According to DFT-HSE06, a Se–vacancy defect pair (Se(Si)–V(Si)) in 4H-SiC (space group #186) (most stable configuration on the diffusion path) (remark: a rival form or path lies close; not checked against measurements) has a relaxation volume for q = -2, EF at the VBM of 1.1 Å³ and a relaxation volume for q = -2, EF at the CBM of 0.3 Å³.